Computed values

When triclinic NaAgI6 (#2) (biaxially strained by -0.75% in the (001) plane) is calculated with r2SCAN, the harmonic average of the effective mass of holes over crystal directions is 0.929 m_e, the E_strained − E_unstrained is 0.217 meV/atom and the half-trace of the in-plane stress tensor (compression negative) is -0.103 GPa.
We ran PBEsol on monoclinic Na2AuCoO4 (#6) (remark: doubtful) and found that its harmonic average of the effective mass of holes over crystal directions is 4.242 m_e.
When GaS (R-3m) (+2% biaxial strain in the (10-10) plane) is calculated with r2SCAN+D3(BJ), the harmonic average of the effective mass of holes over crystal directions is 0.519 m_e, the E_strained − E_unstrained is 3.763 meV/atom and the half-trace of the in-plane stress tensor (compression negative) is 1.413 GPa.
When triclinic C16H14IN3S2 (#1) (under 4.5 GPa) is calculated with r2SCAN+D3(BJ)-ATM, the harmonic average of the effective mass of holes over crystal directions is 6.240 m_e.